DFT results

With PBE, we obtain for Pb5S4Se (C2/m) (remark: doubtful) an average electron effective mass of 0.15 m_0.

Calculations on the neutral point defect Ti_{Zr} in ordered Zr0.25Ti0.75Si (Pm) (32-atom supercell, referenced to the pure elements) with revTPSS (remark: doubtful: it includes the strain energy of another functional's geometry) yield a defect formation enthalpy ΔHf of 0.39 eV.

With PBE+D4, we obtain for a (11-20)-oriented Ga2NP surface (R3m) (5.3 Å thick layer) an electron affinity χ of 4.45 eV.

With PBE, we obtain for N substituting for O (site 3 of 3) in Ta2O5 (Cmmm) (5% N) an a of 3.865 Å, a unit-cell parameter b of 13.22 Å, a unit-cell edge length c of 3.897 Å, an average bond length at the dopant site (2 nearest neighbors) of 1.950 Å and a ΔV_atom/V_atom of 0.561 %.

With r2SCAN, we obtain for a (100)-oriented NbO4Ti surface (Imm2) (7.8 Å thick layer) a work function Φ of 3.29 eV.

With LDA, we obtain for the (100) surface of HfZr4O10 (I4/m) (8.0 Å film) an electron affinity χ of 3.60 eV.

Calculations on the point defect In_{Al} (11-fold site) in Al3Pt2 (P-3m1) (1 in every 18 substituted) with MACE-MPA-0 (machine-learned potential) yield a substitutional energy of 1.16 eV.

With MACE-MPA-0 (machine-learned potential), we obtain for Ge2O8SiSn (P1) a compression modulus of 18 GPa.

Calculations on Cd2SSe3Sn2 (Pm) with LDA yield a density of states within about 0.4 eV of the Fermi energy of 0.147 states/eV per atom.

Calculations on a (11-20)-oriented CHgOSn surface (R3m) (3.6 Å thick layer) with SevenNet-0 (machine-learned potential) yield a surface energy γ of 0.38 J m⁻².

Calculations on the (110) surface of chalcopyrite AgGaSe2 (I-42d) (8.4 Å film) with r2SCAN (remark: doubtful: it includes the strain energy of another functional's geometry) yield a surface energy γ of 0.34 J m⁻².

Calculations on a two-dimensional crystal of S6Sn2Zr (C2/m) (2-layer) with LDA yield an electron affinity χ of 5.98 eV.

Measurements on O2Si (amorphous) find an ionisation energy of 9.4 eV. With PBEsol, we obtain for a (001) slab of moganite (O2Si) (C2/c) (13.7 Å thick layer) a valence band maximum below the vacuum level of 6.76 eV.

Calculations on a neutral Te interstitial in trigonal Te (P3121) (27-atom cell, from the pure elements) with r²SCAN+rVV10 (remark: doubtful: it includes the strain energy of another functional's geometry) yield a defect formation enthalpy ΔHf of 2.93 eV.

With PBEsol, we obtain for ordered CdSe0.25S0.75 (P-43m) (remark: doubtful) a relative permittivity εr (electronic contribution, averaged over directions) of 7.256.

With r2SCAN, we obtain for AlCuHfO6Ti (R3) (remark: doubtful: it includes the strain energy of another functional's geometry) a mixing enthalpy with respect to R3 CuAlTi2O6 and R3 CuAlHf2O6 of 9.882 meV per atom.

With LDA, we obtain for a two-dimensional crystal of HfS2Se2Zr (C2/m) (1L) an electron affinity χ of 5.54 eV.

When SnS2 (P-3m1) is measured, the band gap is 2.3 eV (hexagonal). With PBE+D3(BJ), we obtain for 2H-SnS2 (P-3m1) a theoretical E_gap of 1.22 eV.

With LDA, we obtain for the (001) surface of rock-salt TiN (Fm-3m) (4.2 Å film) a surface energy γ of 1.85 J m⁻².

With PBEsol, we obtain for a neutral C-on-Si antisite in C3Si (P-4m2) (under +1% of biaxial strain in the (001) plane, 32-atom cell) a mean outward relaxation of the nearest neighbours around the defect of -0.210 Å and a maximum host-atom displacement of 0.213 Å.

Calculations on fluorite-type ScH2 (Fm-3m) with LDA yield a density of states within about 0.4 eV of the Fermi energy of 0.234 states/eV per atom.

With PBEsol, we obtain for Lu2AlGaO6 (R3) a mean atomic volume of 10.7 Å³/atom.

With PBE+D3, we obtain for Cl3HRb4 (P4/mmm) an average electron effective mass of 0.51 m_0.

With optB88-vdW, we obtain for a (001) film of HfNi (about 8 Å thick) a theoretical E_gap of 0.00 eV.